bcc Mo symmetric tilt Σ9 (221)/[1-10] GB with Pd solute, one solute atom per 0.89 nm² by GGA-PBEsol (remark: the same calculation in r2SCAN missed its lab check) -> E_seg at the most favorable segregation site, relative to a substitutional site in bulk Mo (negative if bound) -1.38 eV
Mo(110)/bcc-Ta(110) (coincidence interface, interfacial solute: Au), substituting on the most compressed Mo site, one solute atom per 0.63 nm², matched at 9:8 surface cells, rotated by 19.5°, Ta strained by 1.1% and 1.1% by r²SCAN (remark: not checked against measurements; an idealized interface, with no sites tried inside the Ta; an atom of the conductor has entered the other material) -> dopant or impurity segregation energy, bulk Mo substitutional site as zero (negative if trapped) 0.26 eV